Computed values

HSE06 run on ScGeSb3Te7 (P3m1), Si(Sb) (site 3 of 3), 1 out of 9 (remark: doubtful) finished: net spin moment of the cell = 0.500 μB, largest spin moment on one atom = 0.074 μB
rVV10 run on Ni5GeS2 (I4/mmm), Ni(Ge) (q = 0), 32-atom supercell finished: density of states within about 0.4 eV of the Fermi level = 0.806 states/eV per atom, spin polarisation near the Fermi level = -10.40 %, net spin moment of the cell = 1.757 μB, largest spin moment on one atom = 0.807 μB
r2SCAN run on LaPt2Zn2 (I4/mmm), Au(Zn), 1 out of 10 finished: density of states within about 0.4 eV of the Fermi level = 0.426 states/eV per atom
PBEsol run on hexagonal zinc sulfide, Si(Zn), 1 out of 18 finished: calculated gap between filled and empty levels = 0.941 eV
HSE06 run on (11-20) Ba2RhNi2 surface (R-3m), slab thickness = 4.2 Å finished: work function = 2.6 eV
SOGGA11 run on LaAuZn2Si (C2), Sb(Si), 1 out of 5 finished: density of states within about 0.4 eV of the Fermi level = 0.361 states/eV per atom
r2SCAN run on In2SnO5 (Cmcm) finished: volume = 14 Å³/atom
r2SCAN run on Zr2MoGe6 (C222) finished: lattice constant a = 5.027 Å, lattice constant b = 8.812 Å, lattice constant c = 6.903 Å